| Formula | Space group | System | Theory | Remark | Result |
|---|---|---|---|---|---|
| (101) face of alpha-cristobalite SiO$_2$ carrying 4.9 hydroxyls per square nanometre as single silanols | - | surface O atom (bonded to Si, and to Cu of the adsorbate; 0.3 Å below the adsorbate-free surface's top heavy atom) beside the adsorbed product of the step O-Cu(hfac)* + N2H4 → O-Cu(NHNH2)* + Hhfac (earlier: Cu(hfac)2 binds at O-H and loses hfac as Hhfac), areal coverage of 0.61 per square nanometer | PBEsol ΔSCF on r2SCAN+rVV10 geometries | its lab check passed, but had no case like this; the product may have lower forms | O 1s core-level binding energy (CLBE, from the surface's pre-adsorption vacuum level, aligned to one measured peak) 536.64 eV; ΔBE(O 1s) vs. the substrate peak -1.31 eV |
| hydroxylated (001) face of monoclinic-phase HfO$_2$ with bridge-bonded OH at an areal density of 7.6 nm⁻² | - | band of the O-H stretch of OH bonded to two Hf (4 modes per cell), in-plane cell area of 1.1 nm² | HSE06-D3(BJ) | not checked against measurements | IR intensity per cell from the dynamic dipole normal to the surface 54 km/mol |
| distorted, bare (100) slab of cubic TaN | - | C atom (bonded to O and W, and to 2 Ta of the surface; one of 2 alike) of intact adsorbed W(CO)6, areal coverage of 0.65 per square nanometer | RPBE ΔSCF on r2SCAN+rVV10 geometries | its lab check passed, but had no case like this; the thin slab distorts; the surface is metastable, as it has a lower form; a lower magnetic state wasn't used; the slab is probably too thin, so it may be 0.4 eV off | C 1s binding energy (referenced to the Fermi level, calibrated to one measured line) 284.45 eV |
| gas-phase oxidative addition of H$_2$S to RhCl(CO)$_2$ to form RhH(SH)Cl(CO)$_2$ | - | - | r2SCAN-D4//ωB97X-D3(BJ) | the same calculation in ωB97M-V missed its lab check on activation energies | enthalpy barrier at 298 K with respect to the free reactants on the singlet potential energy surface -52.8 kJ/mol |
| hexagonal lanthana | - | point defect Mn$_{\mathrm{La}}$, charge -1, spin 5/2, about C3v symmetry, nucleus: La with 7 O at 2.33 to 2.79 Å, 3.42 Å from the atom with the most spin, mean of 3 alike | DD-PBE0 on HSE06 geometries | - | integrated spin magnetization in the atom's Voronoi volume 0.001 electrons |
| otherwise H-covered Si(111) | - | band of the Si-H stretch of SiH bonded to three Si (2 modes per cell) at the reacting site after the step SiHCl3(g) → SiHCl2* + Cl* (at two neighbouring top atoms (bare Si and bare Si)), 1.2 nm² cell | r2SCAN+rVV10 | the product may have lower forms | intensity-weighted average harmonic wavenumber 2184 cm^-1; anharmonic wavenumber estimated from a Morse potential 2106 cm^-1; vibrational wavenumber in the harmonic approximation with hydrogen exchanged for deuterium 1570 cm^-1 |
| ordered Hf$_{0.5}$Zr$_{0.5}$O$_2$ | Pc, No. 7 | (H$_{\mathrm{i}}$–Al$_{\mathrm{Zr}}$) defect complex, polar orthorhombic phase, Hf and Zr in alternate (001) planes, charge -1, spin 1/2, about C1 symmetry, nucleus: O with 2 Zr at 2.11 to 2.30 Å and 2 Hf at 2.13 to 2.17 Å, 2.3 Å from the atom with the most spin | DD-PBE0 on HSE06 geometries | this charge is never the stable one | ¹⁷O hyperfine coupling (A$_{xx}$ + A$_{yy}$ + A$_{zz}$)/3 -6.93 MHz; A$_{dip}$(¹⁷O) (A∥ = A$_{iso}$ + 2A_dip) -6.13 MHz; ¹⁷O nuclear quadrupole coupling e²Qq/h -1.01 MHz; integrated spin magnetization in the atom's Voronoi volume 0.079 electrons |
| amorphous Al$_2$O$_3$ with an unpassivated surface | - | ligand transfer O* + Hacnac → O-H* + acnac* (acnac = 4-iminopent-2-en-2-olate), which hands acnac to a top Al atom (originally bonded to 3 O), surface area of 1.11 nm² per cell | r2SCAN+rVV10 | one patch of a glass that a learned potential made | transition-state Bader charge of the reacting Al atom 2.59 e; transition-state Bader charge of the reacting H atom 0.61 e; transition-state Bader charge of the reacting N atom -1.27 e |
| ZB ZnS(110) at a coverage of 1 H$_2$S per top-layer Zn (2/3 as H$_2$S*, 1/3 as SH* + H*) | - | band of the Mo-O stretch of O bonded to Mo (the lower in wavenumber of 2 such; one mode per cell) at the reacting site after the step S-H* + MoO2Cl2 → S-MoO2Cl* + HCl, in-plane cell area of 1.2 nm² | rev-vdW-DF2 | not checked against measurements; the product may have lower forms | IR intensity per cell from the dynamic dipole normal to the surface 7.4 km/mol |
| copper | Fm$\bar{3}$m, No. 225 | adsorbed Br* on the (111) facet, Br adsorbed at the close-packed B step (triangular microfacet) of unreconstructed stepped (332) with 11.7 Å wide terraces, coordinated to 2 edge Cu, one adsorbate every 7.6 Å along the step | PBEsol | converged only to about 0.04 eV | work function minus that of the bare surface 0.35 eV |
| the reaction Ir(cod)Cp(g) + 67/4 O2(g) → Ir(s) + 12 CO2(g) + CO(g) + 17/2 H2O(g) | - | cod: 1,5-cyclooctadiene | rev-vdW-DF2 | this method missed its lab check, putting depositions too far uphill | reaction energy (electronic) -69.03 eV; Gibbs reaction energy at 200 °C, all gases at 1 bar each -71.25 eV; Gibbs reaction energy at 300 °C, all gases at 1 bar each -71.78 eV; Gibbs reaction energy at 400 °C, all gases at 1 bar each -72.32 eV |
| niobium monocarbide | Fm$\bar{3}$m, No. 225 | point defect Cd$_{\mathrm{i}}$ | RPBE on r2SCAN geometries | not checked against measurements; the ideal crystal is unstable in this method; it pushes an atom of C off its site | dissolution energy of Cd, referenced to bulk Cd 9.93 eV |